* La1 Na1 Se1 Te1 (R3̄m): DFT-HSE06 ΔHf -1.73 eV atom⁻¹
* 3R-NbSe₂, -1% uniaxial strain along [11-20]: HSE12s calculated band gap 0.00 eV; vs lab value: unstrained NbSe2 (trigonal prismatic polymorph): band gap = 0 eV (a metal, no gap)
* Al1 Au1 O2 (P6₃/mmc), on the lattice of AuRhO2: DFT-PBEsol calculated direct gap Eg,dir 2.125 eV
* MnFe2Pd (I4/mmm): DFT-r2SCAN (remark: not the ground state) calculated band gap 0.00 eV
* PbCd2SeTe2 (Cm): TASK harmonic mean of the directional hole effective masses 0.738 m_e
* Cs1 I3 Pd1 (C2/m): DFT-HSE06 lowest ω_opt(Γ) (< 0 if imaginary) 16.67 1/cm
* Br1 Cl1 In1 O2 Sc1 (Pmm2): HSE06+D3(BJ) highest phonon frequency at q = 0 for the cell used in the calculation 638.6 1/cm, ΔH_mix relative to Sc₂O₂ClBr (Pmm2) and In₂O₂ClBr (Pmm2) 35.67 meV atom⁻¹
* ordered Ge₀.₅Si₀.₅O₂ (Cmmm): DFT-PBEsol calculated band gap 3.04 eV